Calculated properties

In3BP3As (Cm) was studied in DFT (r2SCAN), where its CBM effective mass equals 0.13 m_0.